Computed values

## Mg<sub>3</sub>Ca/a-Al<sub>2</sub>O<sub>3</sub> interface
r2SCAN with HSE06 band edges results
remark: a learned potential made the glass; doubtful
hole barrier: 5.04 eV

## Pt3Bi on amorphous HfSiO4
r2SCAN with HSE06 band edges results
remark: a learned potential made the glass; doubtful
hole barrier: 3.79 eV

## 4H-SiC channel with an a-Ti<sub>2</sub>Y<sub>2</sub>O<sub>7</sub> dielectric
r2SCAN with hybrid band edges results
remark: a learned potential made the glass
hole barrier: 2.38 eV

## film of hexagonal WN(0001) on orthorhombic BiF<sub>3</sub>(100)
r2SCAN+rVV10 with HSE06 band edges results
remark: this method failed a lab check: a barrier's change between two metals on one substrate
hole barrier: 4.15 eV

## 4H-SiC channel with an a-Zr<sub>0.6</sub>Ca<sub>0.4</sub>O<sub>0.97</sub>N<sub>0.42</sub> dielectric
r2SCAN with hybrid band edges results
remark: a learned potential made the glass
hole barrier: 0.898 eV

## CrTi on amorphous ZrO2
r2SCAN with HSE06 band edges results
remark: a learned potential made the glass; doubtful
hole barrier: 4.13 eV

## GaN channel with an a-La<sub>0.8</sub>P<sub>0.2</sub>O<sub>1.7</sub> dielectric
r2SCAN with hybrid band edges results
remark: a learned potential made the glass
hole barrier: 0.418 eV

## amorphous SrO on 4H-SiC
r2SCAN with hybrid band edges results
remark: a learned potential made the glass
hole barrier: 1.86 eV

## Sr/a-Al<sub>2</sub>O<sub>3</sub> interface
r2SCAN with HSE06 band edges results
remark: a learned potential made the glass; doubtful
hole barrier: 5.03 eV

## GaN channel with an a-P<sub>0.7</sub>La<sub>0.3</sub>O<sub>2.2</sub> dielectric
r2SCAN with hybrid band edges results
remark: a learned potential made the glass
hole barrier: 1.33 eV

## AuLa/a-ZrO<sub>2</sub> interface
r2SCAN with HSE06 band edges results
remark: a learned potential made the glass; doubtful
hole barrier: 4.28 eV

## 4H-SiC channel with an a-Ca<sub>2</sub>Ta<sub>2</sub>O<sub>7</sub> dielectric
r2SCAN with hybrid band edges results
remark: a learned potential made the glass
hole barrier: 2.94 eV

## Ir<sub>3</sub>Mg/a-SiO<sub>2</sub> interface
r2SCAN with HSE06 band edges results
remark: a learned potential made the glass; doubtful
hole barrier: 5.28 eV

## Be on amorphous HfO2
r2SCAN with HSE06 band edges results
remark: a learned potential made the glass; doubtful
hole barrier: 4.37 eV

## film of CsCl-type NdCd(111) on trigonal SiO<sub>2</sub>(10-10)
r2SCAN+rVV10 with HSE06 band edges results
remark: this method failed a lab check: a barrier's change between two metals on one substrate; 4f levels left out
hole barrier: 5.41 eV

## V3Al on amorphous Al2O3
r2SCAN with HSE06 band edges results
remark: a learned potential made the glass; doubtful
hole barrier: 4.61 eV